Within HSE, a complex of F incorporated on the C sublattice and vanadium incorporated on the Si sublattice in 4H-SiC (charge-state-specific ground-state geometry) (remark: not checked against measurements) is found to have a CTL (0/-1) referenced to the valence band edge, cell volume changed hydrostatically by -1.5% of 2.604 eV, a CTL (0/-1) referenced to the valence band edge, cell volume changed hydrostatically by +1.5% of 2.577 eV, an ε(0/-1) − E_VBM at -2% biaxial (001) strain of 2.453 eV, an ε(0/-1) − E_VBM at +2% biaxial (001) strain of 2.593 eV, a (0/-1) charge transition level above the VBM at -1% strain under uniaxial stress along [100], most favorable defect orientation of 2.586 eV and a (0/-1) charge transition level above the VBM at +1% strain under uniaxial stress along [100], most favorable defect orientation of 2.576 eV.

Within HSE, a complex of B incorporated on the Si sublattice and Zr incorporated on the Si sublattice in low quartz (SiO₂) (charge-state-specific ground-state geometry) (remark: the supercell may bias an open shell's anisotropy; not checked against measurements) is found to have a CTL (0/-1) referenced to the valence band edge, cell volume changed hydrostatically by -1.5% of 2.052 eV, a CTL (0/-1) referenced to the valence band edge, cell volume changed hydrostatically by +1.5% of 2.036 eV, an ε(0/-1) − E_VBM at -2% biaxial (001) strain of 2.107 eV, a (0/-1) charge transition level above the VBM at -1% strain under uniaxial stress along [100], most favorable defect orientation of 2.056 eV and a (0/-1) charge transition level above the VBM at +1% strain under uniaxial stress along [100], most favorable defect orientation of 2.013 eV.

A complex of Ga incorporated on the In sublattice and Ga incorporated on the In sublattice in bixbyite In₂O₃ (charge-state-specific ground-state geometry) was studied in HSE (remark: the pair may not be bound; the supercell may bias an open shell's anisotropy; not checked against measurements), where its CTL (+1/0) referenced to the valence band edge, cell volume changed hydrostatically by -1.5% equals 0.506 eV, its CTL (+1/0) referenced to the valence band edge, cell volume changed hydrostatically by +1.5% equals 0.591 eV, its Ev-referenced +1/0 charge-state transition energy at -2% biaxial strain in the (001) plane, most favourable orientation equals 0.526 eV, its Ev-referenced +1/0 charge-state transition energy at +2% biaxial strain in the (001) plane, most favourable orientation equals 0.607 eV, its (+1/0) charge transition level above the VBM at -1% strain under uniaxial stress along [110], most favorable defect orientation equals 0.538 eV and its (+1/0) charge transition level above the VBM at +1% strain under uniaxial stress along [110], most favorable defect orientation equals 0.541 eV.

A complex of Y incorporated on the Zr sublattice and an O vacancy in zircon-type ZrSiO₄ (charge-state-specific ground-state geometry) was studied in HSE (remark: not checked against measurements), where its CTL (+1/-1) referenced to the valence band edge, cell volume changed hydrostatically by -1.5% equals 3.629 eV, its CTL (+1/-1) referenced to the valence band edge, cell volume changed hydrostatically by +1.5% equals 3.702 eV, its ε(+1/-1) − E_VBM at -2% biaxial (001) strain equals 3.633 eV, its ε(+1/-1) − E_VBM at +2% biaxial (001) strain equals 3.682 eV, its (+1/-1) charge transition level above the VBM at -1% strain under uniaxial stress along [100], most favorable defect orientation equals 3.677 eV and its (+1/-1) charge transition level above the VBM at +1% strain under uniaxial stress along [100], most favorable defect orientation equals 3.697 eV.

Within HSE, Be on B's site next to a vacancy of B in BN in F-43m (in its lowest form at each charge) (remark: the spin is unsure; the pair may not be bound; not checked against measurements) is found to have a CTL (0/-1) referenced to the valence band edge, cell volume changed hydrostatically by -1.5% of 0.912 eV, a CTL (0/-1) referenced to the valence band edge, cell volume changed hydrostatically by +1.5% of 0.965 eV, an Ev-referenced 0/-1 charge-state transition energy at -2% biaxial strain in the (001) plane, most favourable orientation of 0.821 eV, an Ev-referenced 0/-1 charge-state transition energy at +2% biaxial strain in the (001) plane, most favourable orientation of 0.830 eV, a (0/-1) charge transition level above the VBM at -1% strain under uniaxial stress along [110], most favorable defect orientation of 0.905 eV and a (0/-1) charge transition level above the VBM at +1% strain under uniaxial stress along [110], most favorable defect orientation of 0.921 eV.

Cd on Ga's site next to Mg on Ga's site in zinc-blende GaP in F-43m (in its lowest form at each charge) was studied in HSE (remark: a doubtful electronic state; not checked against measurements), where its CTL (0/-1) referenced to the valence band edge, cell volume changed hydrostatically by -1.5% equals 0.025 eV, its CTL (0/-1) referenced to the valence band edge, cell volume changed hydrostatically by +1.5% equals 0.019 eV, its Ev-referenced 0/-1 charge-state transition energy at -2% biaxial strain in the (001) plane, most favourable orientation equals 0.015 eV, its (0/-1) charge transition level above the VBM at -1% strain under uniaxial stress along [110], most favorable defect orientation equals 0.014 eV and its (0/-1) charge transition level above the VBM at +1% strain under uniaxial stress along [110], most favorable defect orientation equals 0.008 eV.

Within HSE, a complex of B incorporated on the Ga sublattice and Mn incorporated on the Ga sublattice in GaN (charge-state-specific ground-state geometry) (remark: not checked against measurements) is found to have a CTL (0/-1) referenced to the valence band edge, cell volume changed hydrostatically by -1.5% of 1.755 eV, a CTL (0/-1) referenced to the valence band edge, cell volume changed hydrostatically by +1.5% of 1.635 eV, an ε(0/-1) − E_VBM at -2% biaxial (001) strain of 1.766 eV, an ε(0/-1) − E_VBM at +2% biaxial (001) strain of 1.543 eV, a (0/-1) charge transition level above the VBM at -1% strain under uniaxial stress along [100], most favorable defect orientation of 1.681 eV and a (0/-1) charge transition level above the VBM at +1% strain under uniaxial stress along [100], most favorable defect orientation of 1.670 eV.

Within HSE, a complex of C incorporated on the O sublattice and Y incorporated on the Hf sublattice in monoclinic HfO₂ (charge-state-specific ground-state geometry) (remark: the supercell may bias an open shell's anisotropy; not checked against measurements) is found to have a CTL (+2/0) referenced to the valence band edge, cell volume changed hydrostatically by -1.5% of 3.168 eV, a CTL (+2/0) referenced to the valence band edge, cell volume changed hydrostatically by +1.5% of 3.079 eV, an ε(+2/0) − E_VBM at -2% biaxial (001) strain of 3.239 eV, an ε(+2/0) − E_VBM at +2% biaxial (001) strain of 3.059 eV, a defect level E(+2/0) − Ev, uniaxially stressed along [100] to -1% strain of 3.156 eV and a defect level E(+2/0) − Ev, uniaxially stressed along [100] to +1% strain of 3.069 eV.